Q: What does harmonic transition-state theory on rev-vdW-DF2 give for the elementary step Si2H6_ad → 2 SiH3_ad on Ru(10-15) with an O precoverage of 8.9 × 10¹⁴ atoms/cm² (1.35 nm² cell) (remark: this method missed its lab check on clean surfaces' barriers; the layer rearranges into a higher form than its reference, and a lower one may exist; the search may have missed a lower arrangement of the layer)?
A: The log10 of the backward rate constant in s⁻¹ (300 °C, per site at unit coverages) is -13.6 and the log10 of the reaction probability per collision from the gas (300 °C, if the layer doesn't block it) is 0.0.